Simulation summary

HSE06+D3 gives NO2 (P-1, no. 2) (pressure: 1.5 GPa) (remark: doubtful) a m_h* (harmonic average over directions) of 1.482 m₀.
optB88-vdW predicts that C7H4BrNS (P21, no. 4) (pressure: 3 GPa) has a m_h* (harmonic average over directions) of 2.408 m₀.
DFT (PBEsol) predicts that ordered In0.4Ga0.6P0.8As0.2 (Cm, no. 8) has a m_h* (harmonic average over directions) of 0.149 m₀.
DFT (PBEsol) gives PbHfN2 (P4/nmm, no. 129) a m_h* (harmonic average over directions) of 0.227 m₀.
hybrid DFT (HSE06) predicts that ordered Cs0.25Rb0.75Na0.5Li0.5Te (Fmm2, no. 42) (remark: doubtful) has a m_h* (harmonic average over directions) of 0.909 m₀.
DFT (r2SCAN) predicts that SrZnSSe (R3m, no. 160) has a m_h* (harmonic average over directions) of 0.486 m₀.
TM gives Pb5Ge3O8 (I4mm, no. 107) a m_h* (harmonic average over directions) of 1.445 m₀ and a median photon energy of the optical transitions of 4.629 eV.
hybrid DFT (HSE06) predicts that BaZn7O8 (P3m1) (remark: doubtful) has a m_h* (harmonic average over directions) of 3.411 m₀.